Calculated properties

iridium monosilicide (IrSi) (Pnma), Ge diffusion by exchange with a vacancy, at a Si lattice site with a paired Si vacancy, cell axes ordered b < a < c; DFT-r2SCAN; Bader charge on Ge at the saddle point 0.50 e; m_Ge at the TS 0 μB; transition-state relaxation volume 0.9 Å3; minimum Ge-Si distance at the transition state 2.42 Å; minimum Ge-Ir distance at the transition state 2.44 Å
monoclinic zirconia, (Ge_Zr–Al_Zr) defect complex, charge -1, atom: Ge with 5 O at 1.83 to 1.95 Å, part of the defect; DFT-r2SCAN; ground-state Bader charge of Ge 2.45 e
niobium disilicide (NbSi2) (P6_222), Ge diffusion by exchange with a vacancy, on the Si sublattice, in a pair with one Si vacancy; DFT-r2SCAN; Bader charge on Ge at the saddle point -0.51 e; m_Ge at the TS 0 μB; transition-state relaxation volume 2.1 Å3; minimum Ge-Si distance at the transition state 2.60 Å; minimum Ge-Nb distance at the transition state 2.62 Å
interstitial Ge in amorphous Ti42Si8N50, largest interstitial voids as initial sites, relaxed, arithmetic mean over sites; DFT-r2SCAN (remark: a learned potential made the glass); Bader charge of Ge at the saddle point of the lowest-barrier hop -0.30 e; volume assigned to germanium by Bader partitioning at the transition state of the lowest-activation-energy hop 20.8 Å3; atomic magnetic moment of Ge at the saddle of the minimum-barrier hop 0 μB; dNN(Ge) at the saddle point of the lowest-barrier hop 2.14 Å
Al3Ru2 (I4/mmm), Ge diffusion by exchange with a vacancy, on the Al sublattice, in a pair with one Al vacancy; DFT-r2SCAN; germanium Bader net charge in the minimum-energy state 0.11 e; local magnetic moment on Ge in the most stable configuration 0 μB; ΔV_rel (ground state) -6.5 Å3; closest Ge-Ru contact in the lowest-energy structure 2.56 Å; closest Ge-Al contact in the lowest-energy structure 2.87 Å
Ge_i in a-SiBCN:H (8% H), in the 0 charge state, mean over the most stable site of each cell; DFT-r2SCAN (remark: the glass is a bond-switching model; the guest binds to a flaw of the glass in some cells); net Bader charge of Ge 0.87 e; total magnetisation 0.0 μB
Si0.5Ge0.5(100)(2×1) surface with one chlorine atom bonded to each end of every dimer, surface Ge atom (bonded to Cl, Si and Ge, and to C of the adsorbate; 2.0 Å below the adsorbate-free surface's top heavy atom) beside reacted C2H4 (inserted into a surface Ge-Si bond), adsorption density 0.82 nm⁻²; r2SCAN on r2SCAN+rVV10 geometries (remark: one random arrangement of the alloy; other products may be lower); ground-state Bader charge of Ge 0.67 e; Q_Bader of Ge (final state, incl. core-hole charge) 0.36 e
Ge(100)-(2×1), with one H on each dimer atom, surface Ge atom (bonded to 3 Ge, and to C of the adsorbate; level with the adsorbate-free surface's top heavy atom) beside the adsorbed product of the step Ge-H* + AlMe2(OiPr) → Ge-Me* + AlHMe(OiPr), coverage 0.78 per nm²; r2SCAN on r2SCAN+rVV10 geometries (remark: the product may have lower forms); ground-state Bader charge of Ge 0.40 e; Q_Bader of Ge (final state, incl. core-hole charge) 0.07 e